DFT results

formula & case & functional & monoclinic angle [degrees] & V per cation [Å3] & half the trace of the in-plane stress tensor (tensile positive) [GPa] \\
\hline
P21/c Hf₀.₅Zr₀.₅O₂ with 6.25% of the cations replaced by Sr, charge-balanced by O vacancies at 3.12% site concentration & ε_xx = ε_yy = -2% referred to the polar phase's (001) plane, this phase's own lowest-energy orientation, one SQS realization, Hf₁₅Zr₁₅Sr₂O₆₂ & r2SCAN+rVV10 & 97.4 & 33.98 & -8.5 \\
germanium-doped ZrO₂, monoclinic P21/c polymorph, 6.25% cation-site doping & ε_xx = ε_yy = +1% referred to the polar phase's (001) plane, this phase's own lowest-energy orientation, one SQS realization, Zr₃₀Ge₂O₆₄ & r2SCAN+rVV10 & 98.7 & 34.68 & -2.2 \\